Calculated properties

rock-salt hafnium nitride / rev-vdW-DF2 / bulk elastic modulus 283 GPa [measured: bulk modulus 306 GPa (rock salt)]
ordered GeS₁.₅Se₀.₅ in P3m1, trigonal / PET-MAD-S 1.6+D3(BJ) (machine-learned potential) / bulk elastic modulus 41 GPa